Relaxed structures from a DFT study of the reaction O-H* + O-TiCl3* → (O)2TiCl2* + HCl (later ligand exchange; following O-H* + TiCl4 → O-TiCl3* + HCl; the grafted Ti is bonded to two O and one OH of the surface) on hydroxylated monoclinic HfO2(001), with 7.6 bridging OH per nm²

They can include metastable forms, forms that only their symmetry keeps from distorting, and reference structures, such as a clean host or a free molecule. Many lattices were held, and may come from another functional. Learned potentials proposed many of the starting structures, and made any amorphous part.

A slab (3 Cl, 15 H, 32 Hf, 72 O and 1 Ti atoms), relaxed in r2SCAN+rVV10 with the first 36 atoms held:
123
Lattice="10.179 0 0 0 10.3684 0 0 0 27.5" pbc="T T F"
H 3.292 1.962 6
H 8.381 1.962 6.001
H 3.289 7.146 6
H 8.379 7.145 6
O 3.831 1.323 6.473
O 8.92 1.323 6.473
O 3.829 6.508 6.472
O 8.919 6.507 6.472
H 0.565 0.193 6.641
H 5.654 0.192 6.641
H 0.564 5.377 6.64
H 5.653 5.374 6.643
O 4.339 3.886 6.775
O 9.429 3.885 6.775
O 4.34 9.069 6.774
O 9.429 9.069 6.774
O 1.188 0.791 7.1
O 6.277 0.791 7.099
O 1.187 5.975 7.099
O 6.276 5.973 7.1
Hf 2.993 4.966 7.691
Hf 8.083 4.966 7.691
Hf 2.994 10.15 7.691
Hf 8.083 10.15 7.691
Hf 5.069 2.405 7.925
Hf 10.159 2.406 7.924
Hf 5.069 7.59 7.924
Hf 10.158 7.59 7.924
O 1.733 3.438 8.218
O 6.823 3.437 8.218
O 1.733 8.621 8.218
O 6.823 8.621 8.218
O 3.591 1.225 9.029
O 8.681 1.225 9.029
O 3.591 6.409 9.028
O 8.681 6.409 9.028
O 4.033 3.887 9.309
O 9.123 3.887 9.313
O 4.034 9.07 9.303
O 9.123 9.072 9.303
O 0.812 1.65 9.829
O 5.903 1.645 9.828
O 0.811 6.831 9.835
O 5.903 6.827 9.826
Hf 2.46 2.777 10.2
Hf 7.553 2.771 10.198
Hf 2.463 7.958 10.194
Hf 7.552 7.955 10.192
Hf 4.694 0.218 10.649
Hf 9.786 0.218 10.647
Hf 4.698 5.401 10.65
Hf 9.791 5.399 10.66
O 1.302 4.264 10.948
O 6.389 4.261 10.942
O 1.298 9.449 10.932
O 6.381 9.441 10.937
O 3.124 1.332 11.595
O 8.218 1.328 11.59
O 3.131 6.512 11.593
O 8.217 6.514 11.601
O 3.622 3.843 11.875
O 8.708 3.841 11.883
O 3.616 9.024 11.857
O 8.704 9.028 11.853
O 0.358 0.901 12.52
O 5.443 0.903 12.517
O 0.355 6.078 12.539
O 5.456 6.086 12.517
Hf 7.135 4.939 12.814
Hf 2.068 4.954 12.834
Hf 2.054 10.133 12.806
Hf 7.141 10.143 12.799
Hf 9.361 7.588 13.246
Hf 4.27 2.396 13.265
Hf 9.389 2.395 13.273
Hf 4.269 7.571 13.255
O 0.876 3.504 13.622
O 5.968 3.475 13.602
O 0.848 8.685 13.594
O 5.942 8.696 13.622
O 2.705 1.283 14.165
O 7.804 1.276 14.153
O 2.718 6.474 14.162
O 7.784 6.46 14.18
O 3.159 9.134 14.407
O 8.245 9.13 14.407
O 8.272 3.937 14.463
O 3.193 3.963 14.457
O 5.002 1.704 15.227
O 10.094 1.753 15.244
O 4.992 6.936 15.21
O 10.04 6.952 15.228
Hf 6.717 2.73 15.518
Hf 1.701 2.753 15.543
Hf 1.658 7.939 15.514
Hf 6.73 7.948 15.482
Hf 8.88 5.393 15.74
Hf 3.73 0.186 15.787
Hf 8.852 0.206 15.764
Hf 3.762 5.412 15.875
O 0.457 4.389 16.301
O 5.63 4.375 16.27
O 0.494 9.597 16.299
O 5.568 9.568 16.314
O 2.205 6.391 16.631
O 2.359 1.243 16.701
O 7.53 1.304 16.704
H 1.096 5.063 16.667
O 7.392 6.35 16.734
H 1.122 10.227 16.721
H 6.193 10.181 16.756
O 8.038 8.922 16.871
O 2.938 8.955 16.936
O 2.932 3.803 16.973
O 7.978 3.875 17.056
H 3.445 8.358 17.498
H 3.396 3.291 17.648
H 8.448 3.259 17.633
H 8.165 8.607 17.77
Ti 6.472 5.019 17.885
Cl 4.675 6.419 18.304
Cl 5.628 3.162 18.967
Cl 7.853 5.583 19.605

A slab (2 Cl, 14 H, 32 Hf, 72 O and 1 Ti atoms), relaxed in r2SCAN+rVV10 with the first 36 atoms held:
121
Lattice="10.179 0 0 0 10.3684 0 0 0 27.5" pbc="T T F"
H 3.292 1.962 6
H 8.381 1.962 6.001
H 3.289 7.146 6
H 8.379 7.145 6
O 3.831 1.323 6.473
O 8.92 1.323 6.473
O 3.829 6.508 6.472
O 8.919 6.507 6.472
H 0.565 0.193 6.641
H 5.654 0.192 6.641
H 0.564 5.377 6.64
H 5.653 5.374 6.643
O 4.339 3.886 6.775
O 9.429 3.885 6.775
O 4.34 9.069 6.774
O 9.429 9.069 6.774
O 1.188 0.791 7.1
O 6.277 0.791 7.099
O 1.187 5.975 7.099
O 6.276 5.973 7.1
Hf 2.993 4.966 7.691
Hf 8.083 4.966 7.691
Hf 2.994 10.15 7.691
Hf 8.083 10.15 7.691
Hf 5.069 2.405 7.925
Hf 10.159 2.406 7.924
Hf 5.069 7.59 7.924
Hf 10.158 7.59 7.924
O 1.733 3.438 8.218
O 6.823 3.437 8.218
O 1.733 8.621 8.218
O 6.823 8.621 8.218
O 3.591 1.225 9.029
O 8.681 1.225 9.029
O 3.591 6.409 9.028
O 8.681 6.409 9.028
O 4.032 3.885 9.312
O 9.124 3.889 9.307
O 4.036 9.071 9.302
O 9.12 9.07 9.304
O 5.908 1.637 9.818
O 0.809 1.654 9.833
O 0.809 6.836 9.838
O 5.908 6.817 9.819
Hf 2.459 2.778 10.204
Hf 7.553 2.77 10.192
Hf 2.467 7.958 10.195
Hf 7.55 7.954 10.193
Hf 4.691 0.223 10.648
Hf 9.788 0.213 10.644
Hf 4.693 5.402 10.651
Hf 9.796 5.398 10.66
O 1.31 4.275 10.945
O 6.373 9.435 10.945
O 1.304 9.452 10.924
O 6.375 4.246 10.95
O 3.125 1.332 11.596
O 8.218 1.325 11.586
O 3.126 6.511 11.602
O 8.216 6.513 11.605
O 3.625 3.848 11.89
O 8.705 3.837 11.857
O 3.622 9.02 11.856
O 8.697 9.027 11.856
O 0.356 0.886 12.517
O 5.456 0.932 12.506
O 5.466 6.109 12.497
O 0.345 6.065 12.553
Hf 7.135 4.946 12.801
Hf 2.071 4.955 12.846
Hf 2.06 10.134 12.799
Hf 7.136 10.148 12.795
Hf 9.393 2.395 13.248
Hf 4.278 2.406 13.288
Hf 4.263 7.561 13.263
Hf 9.354 7.584 13.256
O 0.896 3.474 13.586
O 0.842 8.684 13.582
O 5.921 8.717 13.644
O 5.944 3.534 13.656
O 7.805 1.287 14.145
O 2.705 1.285 14.161
O 2.711 6.481 14.182
O 7.757 6.457 14.199
O 8.296 3.933 14.401
O 3.152 9.134 14.398
O 8.237 9.138 14.409
O 3.185 3.97 14.49
O 5.019 1.69 15.214
O 10.079 1.769 15.235
O 5.022 6.875 15.202
O 10.011 6.984 15.229
Hf 6.761 2.735 15.519
Hf 1.685 2.757 15.532
Hf 1.627 7.959 15.505
Hf 6.718 7.975 15.483
Hf 8.876 5.359 15.719
Hf 3.734 0.187 15.773
Hf 8.842 0.223 15.757
Hf 3.708 5.434 15.937
O 0.467 4.429 16.207
O 0.496 9.631 16.287
O 5.563 9.575 16.327
O 5.463 4.196 16.449
H 1.088 5.119 16.589
O 2.138 6.403 16.641
O 2.389 1.265 16.703
O 7.454 1.254 16.687
H 6.203 10.243 16.673
H 1.126 10.257 16.712
O 7.436 6.416 16.808
O 7.9 3.946 16.937
O 2.936 8.949 16.916
O 8.052 8.935 16.857
O 2.812 3.832 17.028
H 3.428 8.358 17.501
H 3.303 3.221 17.584
Ti 6.587 4.988 17.67
H 8.013 8.786 17.805
Cl 4.68 6.441 18.232
Cl 6.823 4.392 19.81

A slab (2 Cl, 14 H, 32 Hf, 72 O and 1 Ti atoms), relaxed in r2SCAN+rVV10 with the first 36 atoms held:
121
Lattice="10.179 0 0 0 10.3684 0 0 0 27.5" pbc="T T F"
H 3.292 1.962 6
H 8.381 1.962 6.001
H 3.289 7.146 6
H 8.379 7.145 6
O 3.831 1.323 6.473
O 8.92 1.323 6.473
O 3.829 6.508 6.472
O 8.919 6.507 6.472
H 0.565 0.193 6.641
H 5.654 0.192 6.641
H 0.564 5.377 6.64
H 5.653 5.374 6.643
O 4.339 3.886 6.775
O 9.429 3.885 6.775
O 4.34 9.069 6.774
O 9.429 9.069 6.774
O 1.188 0.791 7.1
O 6.277 0.791 7.099
O 1.187 5.975 7.099
O 6.276 5.973 7.1
Hf 2.993 4.966 7.691
Hf 8.083 4.966 7.691
Hf 2.994 10.15 7.691
Hf 8.083 10.15 7.691
Hf 5.069 2.405 7.925
Hf 10.159 2.406 7.924
Hf 5.069 7.59 7.924
Hf 10.158 7.59 7.924
O 1.733 3.438 8.218
O 6.823 3.437 8.218
O 1.733 8.621 8.218
O 6.823 8.621 8.218
O 3.591 1.225 9.029
O 8.681 1.225 9.029
O 3.591 6.409 9.028
O 8.681 6.409 9.028
O 4.032 3.887 9.314
O 9.126 3.89 9.306
O 4.035 9.07 9.3
O 9.121 9.068 9.301
O 5.906 1.642 9.821
O 0.809 1.656 9.831
O 0.809 6.836 9.839
O 5.904 6.821 9.826
Hf 2.458 2.781 10.203
Hf 7.553 2.774 10.193
Hf 2.467 7.957 10.194
Hf 7.551 7.953 10.191
Hf 4.694 0.221 10.643
Hf 9.788 0.212 10.639
Hf 4.694 5.402 10.658
Hf 9.796 5.396 10.66
O 1.314 4.281 10.946
O 6.379 4.256 10.947
O 6.378 9.439 10.934
O 1.308 9.453 10.917
O 3.126 1.331 11.589
O 8.218 1.324 11.583
O 3.121 6.514 11.617
O 8.217 6.511 11.606
O 3.621 3.848 11.894
O 8.707 3.839 11.855
O 3.625 9.019 11.854
O 8.698 9.022 11.851
O 0.358 0.882 12.503
O 5.449 0.918 12.506
O 5.456 6.101 12.514
O 0.349 6.065 12.555
Hf 7.139 4.946 12.811
Hf 2.071 4.956 12.849
Hf 2.066 10.148 12.788
Hf 7.135 10.143 12.79
Hf 9.392 2.385 13.241
Hf 4.275 2.397 13.284
Hf 4.262 7.569 13.269
Hf 9.341 7.572 13.253
O 0.911 3.461 13.567
O 5.95 3.515 13.632
O 0.839 8.689 13.579
O 5.931 8.7 13.632
O 7.794 1.279 14.135
O 2.713 1.282 14.151
O 2.711 6.48 14.227
O 7.768 6.451 14.202
O 8.296 3.917 14.396
O 3.143 9.148 14.389
O 8.24 9.133 14.403
O 3.201 3.97 14.501
O 5.008 1.701 15.22
O 10.078 1.739 15.194
O 5.025 6.889 15.216
O 10.03 6.978 15.221
Hf 6.759 2.738 15.506
Hf 1.637 2.806 15.549
Hf 1.595 8.005 15.463
Hf 6.744 7.964 15.476
Hf 8.834 0.227 15.748
Hf 8.963 5.286 15.738
Hf 3.714 0.212 15.774
Hf 3.77 5.402 15.905
O 0.452 4.368 16.176
O 0.498 9.642 16.272
O 5.56 9.57 16.303
O 5.518 4.27 16.355
H 1.137 10.321 16.627
O 2.308 1.228 16.684
O 7.452 1.258 16.68
H 1.403 5.634 16.675
O 2.071 6.381 16.709
H 6.196 10.237 16.652
O 7.478 6.42 16.826
O 2.955 8.882 16.858
O 8.057 8.936 16.853
O 2.908 3.817 16.982
O 7.901 3.92 16.952
H 3.395 8.356 17.537
Ti 6.638 5.02 17.654
H 8.031 8.769 17.798
H 2.773 3.737 17.929
Cl 4.617 6.351 18.237
Cl 6.973 4.599 19.832

A slab (2 Cl, 14 H, 32 Hf, 72 O and 1 Ti atoms), relaxed in r2SCAN+rVV10 with the first 36 atoms held:
121
Lattice="10.179 0 0 0 10.3684 0 0 0 27.5" pbc="T T F"
H 3.292 1.962 6
H 8.381 1.962 6.001
H 3.289 7.146 6
H 8.379 7.145 6
O 3.831 1.323 6.473
O 8.92 1.324 6.473
O 3.829 6.508 6.472
O 8.919 6.507 6.472
H 0.565 0.193 6.641
H 5.654 0.192 6.641
H 0.564 5.377 6.64
H 5.653 5.374 6.643
O 4.339 3.886 6.775
O 9.429 3.885 6.775
O 4.34 9.07 6.774
O 9.429 9.07 6.774
O 1.188 0.791 7.1
O 6.277 0.791 7.099
O 1.187 5.975 7.099
O 6.276 5.973 7.1
Hf 2.993 4.966 7.691
Hf 8.083 4.966 7.691
Hf 2.994 10.15 7.691
Hf 8.083 10.15 7.691
Hf 5.069 2.406 7.925
Hf 10.158 2.406 7.924
Hf 5.069 7.59 7.924
Hf 10.158 7.59 7.924
O 1.733 3.438 8.218
O 6.823 3.437 8.218
O 1.733 8.621 8.218
O 6.823 8.621 8.218
O 3.591 1.225 9.029
O 8.681 1.225 9.029
O 3.592 6.409 9.028
O 8.681 6.409 9.028
O 4.032 3.885 9.312
O 9.124 3.889 9.307
O 4.036 9.071 9.302
O 9.121 9.07 9.304
O 5.908 1.637 9.819
O 0.809 1.654 9.833
O 0.809 6.836 9.839
O 5.907 6.818 9.82
Hf 2.459 2.778 10.204
Hf 7.554 2.77 10.192
Hf 2.467 7.958 10.195
Hf 7.55 7.954 10.193
Hf 4.692 0.223 10.649
Hf 9.788 0.213 10.644
Hf 4.694 5.402 10.651
Hf 9.796 5.397 10.66
O 1.311 4.275 10.945
O 6.373 9.434 10.945
O 1.305 9.452 10.924
O 6.375 4.245 10.95
O 3.126 1.331 11.597
O 8.219 1.324 11.586
O 3.126 6.511 11.602
O 8.217 6.512 11.605
O 3.626 3.848 11.89
O 8.705 3.836 11.856
O 3.622 9.02 11.856
O 8.698 9.026 11.855
O 0.356 0.884 12.518
O 5.455 0.93 12.507
O 5.466 6.108 12.497
O 0.345 6.064 12.554
Hf 7.135 4.945 12.801
Hf 2.071 4.954 12.846
Hf 2.06 10.134 12.799
Hf 7.137 10.147 12.795
Hf 9.393 2.394 13.247
Hf 4.278 2.405 13.287
Hf 4.263 7.561 13.263
Hf 9.355 7.584 13.256
O 0.897 3.473 13.585
O 0.843 8.684 13.582
O 5.922 8.715 13.644
O 5.945 3.533 13.656
O 7.806 1.286 14.144
O 2.705 1.284 14.162
O 2.711 6.48 14.182
O 7.758 6.456 14.2
O 8.297 3.932 14.4
O 3.152 9.133 14.398
O 8.237 9.138 14.408
O 3.186 3.97 14.49
O 5.019 1.69 15.214
O 10.08 1.769 15.236
O 5.022 6.874 15.204
O 10.011 6.985 15.23
Hf 6.762 2.734 15.519
Hf 1.685 2.755 15.531
Hf 1.628 7.958 15.506
Hf 6.717 7.975 15.482
Hf 8.876 5.358 15.718
Hf 3.735 0.186 15.773
Hf 8.843 0.222 15.757
Hf 3.709 5.432 15.937
O 0.468 4.429 16.204
O 0.497 9.631 16.289
O 5.566 9.575 16.326
O 5.465 4.196 16.449
H 1.091 5.121 16.584
O 2.138 6.401 16.642
O 2.389 1.263 16.703
O 7.457 1.254 16.687
H 6.206 10.241 16.675
H 1.129 10.261 16.708
O 7.437 6.416 16.809
O 7.902 3.945 16.935
O 2.939 8.947 16.915
O 8.054 8.933 16.855
O 2.812 3.829 17.027
H 3.43 8.355 17.501
H 3.297 3.219 17.589
Ti 6.589 4.988 17.67
H 8.036 8.761 17.799
Cl 4.678 6.431 18.235
Cl 6.84 4.396 19.81

A slab (2 Cl, 14 H, 32 Hf, 72 O and 1 Ti atoms), relaxed in r2SCAN+rVV10 with the first 36 atoms held:
121
Lattice="10.179 0 0 0 10.3684 0 0 0 27.5" pbc="T T F"
H 3.292 1.962 6
H 8.381 1.962 6.001
H 3.289 7.146 6
H 8.379 7.145 6
O 3.831 1.323 6.473
O 8.92 1.323 6.473
O 3.829 6.508 6.472
O 8.919 6.507 6.472
H 0.565 0.193 6.641
H 5.654 0.192 6.641
H 0.564 5.377 6.64
H 5.653 5.374 6.643
O 4.339 3.886 6.775
O 9.429 3.885 6.775
O 4.34 9.069 6.774
O 9.429 9.069 6.774
O 1.188 0.791 7.1
O 6.277 0.791 7.099
O 1.187 5.975 7.099
O 6.276 5.973 7.1
Hf 2.993 4.966 7.691
Hf 8.083 4.966 7.691
Hf 2.994 10.15 7.691
Hf 8.083 10.15 7.691
Hf 5.069 2.405 7.925
Hf 10.159 2.406 7.924
Hf 5.069 7.59 7.924
Hf 10.158 7.59 7.924
O 1.733 3.438 8.218
O 6.823 3.437 8.218
O 1.733 8.621 8.218
O 6.823 8.621 8.218
O 3.591 1.225 9.029
O 8.681 1.225 9.029
O 3.591 6.409 9.028
O 8.681 6.409 9.028
O 4.035 3.888 9.301
O 9.12 3.887 9.314
O 4.033 9.069 9.305
O 9.123 9.072 9.302
O 0.813 1.647 9.824
O 5.905 1.639 9.825
O 0.812 6.827 9.835
O 5.907 6.821 9.821
Hf 2.462 2.777 10.194
Hf 7.553 2.768 10.201
Hf 2.464 7.957 10.199
Hf 7.553 7.954 10.189
Hf 4.691 0.216 10.649
Hf 9.79 0.22 10.645
Hf 4.697 5.401 10.647
Hf 9.789 5.398 10.664
O 6.384 4.255 10.949
O 1.3 9.45 10.932
O 6.375 9.432 10.941
O 1.289 4.253 10.955
O 3.124 1.328 11.59
O 8.218 1.321 11.59
O 3.127 6.507 11.602
O 8.208 6.514 11.609
O 3.621 3.837 11.842
O 8.702 9.027 11.846
O 8.705 3.841 11.889
O 3.618 9.013 11.866
O 0.37 0.916 12.514
O 5.452 0.914 12.505
O 0.349 6.087 12.536
O 5.455 6.094 12.512
Hf 7.131 4.944 12.813
Hf 2.07 4.954 12.828
Hf 2.06 10.133 12.807
Hf 7.14 10.152 12.782
Hf 9.356 7.592 13.246
Hf 4.262 2.407 13.253
Hf 9.417 2.404 13.289
Hf 4.25 7.545 13.283
O 5.963 3.492 13.625
O 0.83 8.702 13.594
O 5.915 8.715 13.637
O 0.86 3.547 13.659
O 2.724 1.282 14.153
O 7.794 1.291 14.151
O 2.681 6.472 14.187
O 7.758 6.47 14.207
O 3.225 3.962 14.379
O 3.148 9.125 14.41
O 8.237 9.146 14.39
O 8.267 3.95 14.463
O 5.014 1.69 15.22
O 10.067 1.765 15.249
O 5.014 6.888 15.229
O 10.023 6.958 15.221
Hf 6.688 7.977 15.447
Hf 6.74 2.677 15.483
Hf 1.641 7.957 15.525
Hf 1.745 2.782 15.581
Hf 8.898 5.388 15.729
Hf 3.722 0.184 15.782
Hf 8.865 0.205 15.75
Hf 3.628 5.343 15.935
O 0.487 9.614 16.305
O 5.565 9.573 16.337
O 5.561 4.257 16.409
O 0.383 4.388 16.351
H 1.138 10.293 16.642
O 2.305 1.17 16.675
O 7.507 1.273 16.713
H 1.052 5.025 16.725
O 2.139 6.434 16.674
H 6.206 10.216 16.712
O 7.428 6.358 16.841
O 8.045 8.898 16.835
O 2.835 3.823 16.861
O 2.952 8.948 16.932
O 7.946 3.874 17.041
H 3.453 8.335 17.479
H 8.415 3.28 17.641
Ti 6.434 5.095 17.727
H 8.048 8.728 17.779
Cl 4.651 6.398 18.363
Cl 6.909 4.285 19.764
